Simulation summary

crystal; symmetry; case; theory; remark; result
La2Zr2O7 pyrochlore; -; Ca(Zr) center, 1 in every 8 substituted; GGA-PBEsol; -; "net spin moment of the cell 1.995 μB; largest spin moment on one atom 0.202 μB"
orthorhombic CsGaBr4; Pnma, no. 62; Vac(Cs) (q = 0) center, 24 atoms per supercell; BEEF-vdW; doubtful; "net spin moment of the cell 0.434 μB; largest spin moment on one atom 0.120 μB"
Sc4Ni5Zn; P4/mmm; -; r2SCAN+rVV10; -; density of states within about 0.4 eV of the Fermi level 0.607 states/eV per atom
trigonal Mg2Ga2S2Se3; P-3m1, no. 164; isolated sheet, 2 monolayers; HISS; -; computed band gap 2.12 eV